Calculated properties

## GeSn [P2_1]
r²SCAN results
shortest interatomic distance involving Sn: 2.659 Å